Computed values

K2PdO2 (potassium palladium oxide) (Immm, No. 71); r2SCAN; volumetric mass density 4.47 g/cm^3; energy relative to competing phases -74 meV atom⁻¹; energy of cohesion 3.48 eV atom⁻¹ [experiment: density = 4.436 g/cm³ (X-ray density, X-ray diffraction)]
Ag2GeS3 (Cc, No. 9); r2SCAN; ε∞ (r2SCAN) 6.85
CsPbAs (cesium lead arsenide) (Pmn21, No. 31); HSE06; calculated Eg^dir 0.93 eV
Ag2BiTeI3 (Pm, No. 6); r2SCAN+rVV10; formation energy -0.32 eV atom⁻¹
Li5CuSe3 (I-4m2); r2SCANh; net spin moment 0.00 μB per atom
Zr3N4 (zirconium nitride) (P63/m, No. 176); PBE; formation energy -1.43 eV atom⁻¹
La3LuO4Cl4 (P4mm, No. 99); HSE06; calculated bandgap 5.87 eV
Mn2FeH5 (manganese iron hydride) (I4mm, No. 107); r2SCAN; formation energy -0.02 eV atom⁻¹
Be5Co3O8 (beryllium cobalt oxide) (C2, No. 5); r2SCAN+U; formation energy -2.28 eV atom⁻¹
As2TeSe2 (P21/c, No. 14); HSE06; calculated bandgap 1.64 eV [experiment: As2TeSe2 (amorphous): optical gap = 1.01 eV (optical absorption edge)]
FeCo7Cu intermetallic (R3, No. 146); r2SCAN; volumetric mass density 8.80 g/cm^3; energy of cohesion 4.62 eV atom⁻¹; electronic DOS g(EF) 0.798 per eV per atom
LaCo3 intermetallic (R-3m, No. 166); r2SCAN; largest atomic magnetic moment 1.90 μ_B; μ0M 0.00 T; magnitude of the spin polarisation P at the Fermi energy 0.0 %; ferromagnetic stabilization energy relative to the lowest competing magnetic order -16 meV per magnetic atom
NdPt3Cd2In3 intermetallic (Amm2, No. 38); r2SCAN (remark: 4f moments left out); net spin moment 0.00 μB per atom
Sc3B5C (P-62m, No. 189); r2SCAN; volumetric mass density 3.84 g/cm^3; energy relative to competing phases -3 meV atom⁻¹; energy of cohesion 6.48 eV atom⁻¹; electronic DOS g(EF) 0.26 per eV per atom
Ca2Fe3O8 (calcium iron oxide) (P-1, No. 2); r2SCAN; volumetric mass density 4.02 g/cm^3; energy relative to competing phases -1 meV atom⁻¹; energy of cohesion 5.22 eV atom⁻¹
BiV2O6 (bismuth vanadium oxide) (C2/m, No. 12); r2SCAN (remark: the magnetic order is undecided); largest atomic magnetic moment 0.43 μ_B; μ0M 0.00 T; ferromagnetic stabilization energy relative to the lowest competing magnetic order -1 meV per magnetic atom
ScAlSi (scandium aluminum silicide) (P4/nmm, No. 129); r2SCAN; net spin moment 0.00 μB per atom
CsMg3CdBi3 (Pmm2); r2SCAN+rVV10; K0 25 GPa
Na2Ta3W6H11 (sodium tantalum tungsten hydride) (Imm2, No. 44); r2SCAN; formation energy -0.04 eV atom⁻¹
NaCo3O6·2H2O (C2/m, No. 12); r2SCAN+U; net spin moment 0.00 μB per atom
He2NiO2 (R-3m); r2SCAN+rVV10; cell volume per atom 12.6 A^3/atom
NaMn2P2 (sodium manganese phosphide) (I4/mmm, No. 139); r2SCAN; volumetric mass density 3.74 g/cm^3; energy relative to competing phases 34 meV atom⁻¹; energy of cohesion 3.48 eV atom⁻¹; electronic DOS g(EF) 0.16 per eV per atom
ErCl3 (erbium chloride) (R-3c, No. 167); r2SCAN; formation energy -2.60 eV atom⁻¹ [experiment: ErCl3 (C2/m): formation enthalpy = -970 kJ/mol, or -2.51 eV/atom (298 K)]
TaRuP (tantalum ruthenium phosphide) (P-62m, No. 189), nonmagnetic calculation; r2SCAN; shear modulus of elasticity 98 GPa; Young's modulus of elasticity 263 GPa